Simulation summary

Task: estimate the HSE result for N incorporated on the O sublattice next to N incorporated on the O sublattice in IGZO (P2/m) (Ga and Zn ordered in rows, charge -1, spin 1/2, on the O site with 2 Ga and 2 Zn at a mean 2.03 Å and the O site with 2 Ga and 2 Zn at a mean 2.03 Å, about C1 symmetry, nucleus: Zn with 1 N at 1.98 Å and 3 O at 1.98 to 2.01 Å, 1.98 Å from the atom with the most spin) (remark: the isotropic part lacks core polarization).
Answer: ⁶⁷Zn HFC tensor eigenvalue of least magnitude -21.7 MHz, intermediate-magnitude principal value of the ⁶⁷Zn hyperfine tensor -23.2 MHz and principal component of A(⁶⁷Zn) with the largest absolute value -26.6 MHz